At the PBEsol ΔSCF on r2SCAN+rVV10 geometries level, a C atom (in C2H5S; bonded to 3 H and C) of reacted EtSH (split into C2H5S (on Al) and H (on O)) on bare a-Al<sub>2</sub>O<sub>3</sub> surface (coverage 0.90 per nm²) (remark: its lab check passed, but had no case like this; one small patch, and a learned potential made the glass; other products may be lower) shows an E<sub>B</sub>(C 1s) (adsorbate-free surface E<sub>vac</sub> = 0, calibrated to one experimental line) of 289.74 eV.
According to PBEsol ΔSCF on r2SCAN+rVV10 geometries, a C atom (in CH5InN; bonded to 3 H and In) of the adsorbed product of the step O-InMe2* + NH3 → O-InMe(NH2)* + CH4 (earlier: InMe3 binds at O-H and loses Me as CH4) on silanol-terminated SiO<sub>2</sub> (α-cristobalite, (101) face) with 4.9 single ≡Si–OH sites per nm² (coverage 0.61 per nm²) (remark: its lab check passed, but had no case like this; the product may have lower forms) has an E<sub>B</sub>(C 1s) (adsorbate-free surface E<sub>vac</sub> = 0, calibrated to one experimental line) of 290.19 eV.
At the PBEsol ΔSCF on r2SCAN+rVV10 geometries level, a C atom (bonded to H and 2 C, and to Si of the surface) of intact adsorbed acetylacetone (enol) on bare 4H-SiC(11-20) (coverage 0.93 per nm²) (remark: at best metastable, as a reacted form is lower) shows an E<sub>B</sub>(C 1s) (adsorbate-free surface E<sub>vac</sub> = 0, calibrated to one experimental line) of 289.21 eV and a C 1s core-level shift with respect to the substrate line of 1.11 eV.
At the r2SCAN ΔSCF on r2SCAN+rVV10 geometries level, a C atom (in C6H14N; bonded to H, N and 2 C; C-N 1.48 Å, C-C 1.53 Å) of the adsorbed product of the step SiH3* → SiH2* + H* (earlier: SiH3(NiPr2) dissociates at its bond to NiPr2) on pristine (101) facet of anatase TiO<sub>2</sub> (coverage 0.86 per nm²) (remark: its lab check passed, but had no case like this; the product may have lower forms) shows an E<sub>B</sub>(C 1s) (adsorbate-free surface E<sub>vac</sub> = 0, calibrated to one experimental line) of 290.36 eV.
According to PBEsol ΔSCF on r2SCAN+rVV10 geometries, a C atom (in C5H5Co; bonded to H, 2 C and Co; one of 5 alike) of the adsorbed product of the step O-H* + CoCp2 → O-Co(C5H5)* + CpH on hydroxylated monoclinic HfO<sub>2</sub>(-111) surface (2.3 terminal OH/nm², 2.3 bridging OH/nm²) (coverage 0.76 per nm²) (remark: its lab check passed, but had no case like this; the product may have lower forms; less sure, as electrons probably drifted into a level that the hole pulls down; functionals disagree widely) has an E<sub>B</sub>(C 1s) (adsorbate-free surface E<sub>vac</sub> = 0, calibrated to one experimental line) of 292.46 eV.
At the r2SCAN ΔSCF on r2SCAN+rVV10 geometries level, a C atom (bonded to 3 H and C; C-C 1.49 Å) of intact adsorbed acetylacetone (enol) on bare β-Ga2O3(010) (coverage 0.73 per nm²) (remark: its lab check passed, but had no case like this; the surface is metastable, as it has a lower form; at best metastable, as a reacted form is lower; a bond of the surface opens) shows an E<sub>B</sub>(C 1s) (adsorbate-free surface E<sub>vac</sub> = 0, calibrated to one experimental line) of 290.82 eV.
At the PBEsol ΔSCF on r2SCAN+rVV10 geometries level, a C atom (in C4H12NSi; bonded to 3 H and C; one of 2 alike) of the adsorbed product of the step O-H* + SiH2(NEt2)2 → O-SiH2(NEt2)* + HNEt2 on hydroxylated cubic bixbyite In<sub>2</sub>O<sub>3</sub>(111) (3.4 bridging OH/nm²) (coverage 0.56 per nm²) (remark: its lab check passed, but had no case like this; the product may have lower forms) shows an E<sub>B</sub>(C 1s) (adsorbate-free surface E<sub>vac</sub> = 0, calibrated to one experimental line) of 289.08 eV.
At the r2SCAN ΔSCF on r2SCAN+rVV10 geometries level, a C atom (in C4H10Ga; bonded to 3 H and C; one of 2 alike) of reacted GaEt3 (split into C4H10Ga (on Al and N) and C2H5 (on Al)) on bare AlN(10-10) (coverage 1.08 per nm²) (remark: its lab check passed, but had no case like this; other products may be lower) shows an E<sub>B</sub>(C 1s) (adsorbate-free surface E<sub>vac</sub> = 0, calibrated to one experimental line) of 290.39 eV.
At the PBEsol ΔSCF on r2SCAN+rVV10 geometries level, a C atom (bonded to 3 H and C; one of 2 alike) of intact adsorbed AlMe2(OiPr) on bare GaAs(110) (coverage 0.74 per nm²) (remark: its lab check passed, but had no case like this) shows an E<sub>B</sub>(C 1s) (adsorbate-free surface E<sub>vac</sub> = 0, calibrated to one experimental line) of 289.55 eV.
According to PBEsol ΔSCF on r2SCAN+rVV10 geometries, a C atom (bonded to 3 H and N; one of 8 alike) of intact adsorbed Hf(NMe2)4 on distorted cubic TaN(100) without adsorbates (coverage 0.65 per nm²) (remark: its lab check passed, but had no case like this; the thin slab distorts; the surface is metastable, as it has a lower form; the slab is probably too thin, so it may be 0.4 eV off; the hole is probably overscreened in this small cell; a charge-transfer final state, so the main line may lie higher) has a binding energy of the C 1s photoemission line (zero at the Fermi level, calibrated using one measured line) of 286.98 eV.
According to r2SCAN ΔSCF on r2SCAN+rVV10 geometries, a C atom (in C4H10AlO; bonded to H, O and 2 C) of the adsorbed product of the step AlMe2(OiPr) → AlMe(OiPr)* + Me* on bare Ge(100), with buckled dimers (p(2×2)) (coverage 0.78 per nm²) (remark: its lab check passed, but had no case like this; the product may have lower forms; less sure, as electrons probably drifted into a level that the hole pulls down) has an E<sub>B</sub>(C 1s) (adsorbate-free surface E<sub>vac</sub> = 0, calibrated to one experimental line) of 291.74 eV.
At the HSE06 ΔSCF on r2SCAN+rVV10 geometries level, a C atom (bonded to H and 2 C; C-C 1.38 to 1.43 Å) of intact adsorbed Ru(EtCp)2 on bare Si0.5Ge0.5(100), with buckled dimers (p(2×2)) (coverage 0.82 per nm²) (remark: its lab check passed, but had no case like this; one random arrangement of the alloy; partly dissociated, with a bond stretched by over 18%; less sure, as electrons probably drifted into a level that the hole pulls down) shows an E<sub>B</sub>(C 1s) (adsorbate-free surface E<sub>vac</sub> = 0, calibrated to one experimental line) of 289.17 eV.
At the r2SCAN ΔSCF on r2SCAN+rVV10 geometries level, a C atom (bonded to H, 2 C and Co; one of 5 alike) of intact adsorbed CoCp(CO)2 on bare monoclinic ZrO2(-111) (coverage 0.75 per nm²) (remark: its lab check passed, but had no case like this; less sure, as electrons probably drifted into a level that the hole pulls down) shows an E<sub>B</sub>(C 1s) (adsorbate-free surface E<sub>vac</sub> = 0, calibrated to one experimental line) of 289.59 eV.
At the PBEsol ΔSCF on r2SCAN+rVV10 geometries level, a C atom (bonded to 3 H and N; one of 8 alike) of intact adsorbed Hf(NMe2)4 on β-Si3N4(10-10) with 4.5 NH2 and 4.5 NH per nm² (coverage 0.76 per nm²) (remark: its lab check passed, but had no case like this) shows an E<sub>B</sub>(C 1s) (adsorbate-free surface E<sub>vac</sub> = 0, calibrated to one experimental line) of 288.98 eV.
At the HSE06 ΔSCF on r2SCAN+rVV10 geometries level, a C atom (bonded to O and Mo; one of 4 alike) of intact adsorbed Mo(CO)6 on clean hexagonal La<sub>2</sub>O<sub>3</sub>(0001) (coverage 0.83 per nm²) (remark: its lab check passed, but had no case like this; a bond of the surface opens; a little less sure, as it converged slowly) shows an E<sub>B</sub>(C 1s) (adsorbate-free surface E<sub>vac</sub> = 0, calibrated to one experimental line) of 291.54 eV.
At the r2SCAN ΔSCF on r2SCAN+rVV10 geometries level, a C atom (in C7H9; bonded to H and 2 C, and to Ir of the surface; C-C 1.49 to 1.50 Å, C-surface Ir 2.12 Å) of the adsorbed product of the step Ru(EtCp)2 → Ru(EtCp)* + EtCp* on bare Ir(111) (coverage 0.98 per nm²) (remark: its lab check passed, but had no case like this; the product may have lower forms) shows a binding energy of the C 1s photoemission line (zero at the Fermi level, calibrated using one measured line) of 283.86 eV.
At the RPBE ΔSCF on r2SCAN+rVV10 geometries level, a C atom (bonded to 2 H, C and S) of intact adsorbed BuSH on bare W(110) (coverage 0.88 per nm²) (remark: its lab check passed, but had no case like this; at best metastable, as a reacted form is lower) shows a binding energy of the C 1s photoemission line (zero at the Fermi level, calibrated using one measured line) of 284.99 eV.
According to HSE06 ΔSCF on r2SCAN+rVV10 geometries, a C atom (bonded to O and 2 C, and to O of the surface) of intact adsorbed hexafluoroacetylacetone (enol) on MgO(100) (clean surface) (coverage 0.71 per nm²) (remark: its lab check passed, but had no case like this; at best metastable, as a reacted form is lower; a bond of the surface opens) has an E<sub>B</sub>(C 1s) (adsorbate-free surface E<sub>vac</sub> = 0, calibrated to one experimental line) of 293.20 eV.
According to r2SCAN ΔSCF on r2SCAN+rVV10 geometries, a C atom (bonded to 2 O and C) of intact adsorbed acetic acid on clean Pd(111) surface (coverage 0.95 per nm²) has a binding energy of the C 1s photoemission line (zero at the Fermi level, calibrated using one measured line) of 287.76 eV.
At the PBEsol ΔSCF on r2SCAN+rVV10 geometries level, a C atom (in C12H9Co2O6; bonded to O and Co, and to O and Ru of the surface) of reacted dicobalt hexacarbonyl tert-butylacetylene (split into C12H9Co2O6 (on O and Ru) and H (on Ru)) on Ru(0001), with a quarter layer of O in hcp hollows (2×2) (coverage 0.57 per nm²) (remark: its lab check passed, but had no case like this; other products may be lower) shows a binding energy of the C 1s photoemission line (zero at the Fermi level, calibrated using one measured line) of 286.53 eV.
At the r2SCAN ΔSCF on r2SCAN+rVV10 geometries level, a C atom (bonded to H, 2 C and Co, and to Rh of the surface) of intact adsorbed CoCp2 on clean Rh(111) surface (coverage 1.01 per nm²) (remark: its lab check passed, but had no case like this; partly dissociated, with a bond stretched by over 18%; includes a rearrangement of the slab) shows a binding energy of the C 1s photoemission line (zero at the Fermi level, calibrated using one measured line) of 284.37 eV.
At the RPBE ΔSCF on r2SCAN+rVV10 geometries level, a C atom (bonded to H and 2 C) of intact adsorbed 2,2,6,6-tetramethyl-3,5-heptanedione (enol) on bare Cu(111) (coverage 0.67 per nm²) (remark: its lab check passed, but had no case like this) shows a binding energy of the C 1s photoemission line (zero at the Fermi level, calibrated using one measured line) of 284.24 eV.
According to HSE06 ΔSCF on r2SCAN+rVV10 geometries, a C atom (in CH3; bonded to 3 H, and to Si of the surface) of reacted ZnMe2 (split into CH3ClZn (with Cl from the slab, with no bond to the surface) and CH3 (on Si)) on (2×1)-reconstructed Si(100) surface with each dimer atom capped by one Cl (coverage 0.85 per nm²) (remark: its lab check passed, but had no case like this; other products may be lower) has an E<sub>B</sub>(C 1s) (adsorbate-free surface E<sub>vac</sub> = 0, calibrated to one experimental line) of 289.30 eV.
According to r2SCAN ΔSCF on r2SCAN+rVV10 geometries, a C atom (bonded to 3 F, and to Mo of the surface) of intact adsorbed CF3 on bare Mo(110) (coverage 0.89 per nm²) (remark: its lab check passed, but had no case like this) has a binding energy of the C 1s photoemission line (zero at the Fermi level, calibrated using one measured line) of 289.75 eV.
According to r2SCAN ΔSCF on r2SCAN+rVV10 geometries, a C atom (in C5H7O2; bonded to H and 2 C) of reacted acetylacetone (enol) (split into C5H7O2 (on Y) and H (on O)) on hydroxylated cubic bixbyite Y<sub>2</sub>O<sub>3</sub>(111) (3.1 bridging OH/nm²) (coverage 0.52 per nm²) (remark: its lab check passed, but had no case like this; other products may be lower) has an E<sub>B</sub>(C 1s) (adsorbate-free surface E<sub>vac</sub> = 0, calibrated to one experimental line) of 288.59 eV.
According to PBEsol ΔSCF on r2SCAN+rVV10 geometries, a C atom (in C5HF6O2; bonded to O and 2 C; one of 2 alike) of reacted hexafluoroacetylacetone (enol) (split into C5HF6O2 (on Zn) and H (on O)) on fluorinated wurtzite-phase ZnO(10-10) carrying 11.9 F/nm² (coverage 0.75 per nm²) (remark: its lab check passed, but had no case like this; the surface is metastable, as it has a lower form; other products may be lower; less sure, as electrons probably drifted into a level that the hole pulls down) has an E<sub>B</sub>(C 1s) (adsorbate-free surface E<sub>vac</sub> = 0, calibrated to one experimental line) of 293.37 eV.
At the RPBE ΔSCF on r2SCAN+rVV10 geometries level, a C atom (in CH3O; bonded to 3 H and O) of reacted SiMe3(OMe) (split into C3H9Si (on Si and Ti) and CH3O (on Ti)) on bare C54-TiSi2(001) (coverage 0.64 per nm²) (remark: its lab check passed, but had no case like this; the thin slab distorts; the surface is metastable, as it has a lower form; other products may be lower) shows a binding energy of the C 1s photoemission line (zero at the Fermi level, calibrated using one measured line) of 286.54 eV.
At the PBEsol ΔSCF on r2SCAN+rVV10 geometries level, a C atom (bonded to 3 H and C) of intact adsorbed acetic acid on a-Ta<sub>2</sub>O<sub>5</sub> (4.7 OH/nm²) (coverage 0.79 per nm²) (remark: its lab check passed, but had no case like this; one small patch, and a learned potential made the glass; the surface is metastable, as it has a lower form; at best metastable, as a reacted form is lower) shows an E<sub>B</sub>(C 1s) (adsorbate-free surface E<sub>vac</sub> = 0, calibrated to one experimental line) of 290.40 eV.
At the r2SCAN ΔSCF on r2SCAN+rVV10 geometries level, a C atom (in C6H14N; bonded to 3 H and C; one of 4 alike) of the adsorbed product of the step SiH3(NiPr2) → SiH3* + NiPr2* on clean Co(0001) surface (coverage 1.19 per nm²) (remark: its lab check passed, but had no case like this; the product may have lower forms) shows a binding energy of the C 1s photoemission line (zero at the Fermi level, calibrated using one measured line) of 284.45 eV.
At the PBEsol ΔSCF on r2SCAN+rVV10 geometries level, a C atom (in C5H12AlO; bonded to 2 H and Al, and to 3 Ta of the surface) of reacted AlMe2(OiPr) (split into C5H12AlO (on Ta) and H (on Ta)) on clean Ta(110) surface (coverage 0.81 per nm²) (remark: its lab check passed, but had no case like this; other products may be lower) shows a binding energy of the C 1s photoemission line (zero at the Fermi level, calibrated using one measured line) of 283.55 eV.
According to PBEsol ΔSCF on r2SCAN+rVV10 geometries, a C atom (in C2H6N; bonded to 3 H and N; C-N 1.45 Å; one of 2 alike) of the adsorbed product of the step Hf(NMe2)3* → Hf(NMe2)2* + NMe2* (earlier: Hf(NMe2)4 dissociates at its bond to NMe2) on bare a-InGaZnO<sub>4</sub> surface (coverage 0.86 per nm²) (remark: its lab check passed, but had no case like this; one small patch, and a learned potential made the glass; the product may have lower forms) has an E<sub>B</sub>(C 1s) (adsorbate-free surface E<sub>vac</sub> = 0, calibrated to one experimental line) of 290.88 eV.